Computed values

formula, symmetry, case, method, remark, Δγ per 1% of sites (dilute random solution estimate) [mJ/m²]
ruthenium, "Fm3̄m, cubic", Ga_Ru at the (111) CTB, r2SCAN meta-GGA, this method missed its lab check; the reference site may not be converged, 9.3